First-principles data

2H-MoTe2:P (P63/mmc, 6.25% Te-site substitution, [P] = 1.6×10²¹ cm⁻³), ordered uncharged dopants in a bulk layered crystal, r2SCAN+rVV10-optimized lattice of the undoped material, spin-orbit effects ignored
functional: TASK on r2SCAN+rVV10 geometries
remark: not checked against measurements; its carriers are neither clearly free nor bound
energy of the conduction valley at K relative to the band edge (undoped host): 0.027 eV
change on doping in the energy of the conduction valley at K relative to the band edge: -0.141 eV
depth of the valence valley at K below the valence band edge (undoped host): 0.038 eV

2H-MoS2 (P63/mmc) with 12.5% of the Mo atoms replaced by V (2.3×10²¹ cm⁻³), ordered uncharged dopants in a bulk layered crystal, r2SCAN+rVV10-optimized lattice of the undoped material, spin-orbit effects ignored
functional: r2SCAN on r2SCAN+rVV10 geometries
remark: not checked against measurements
energy of the conduction valley at K relative to the band edge (undoped host): 0.064 eV
change on doping in the energy of the conduction valley at K relative to the band edge: -0.069 eV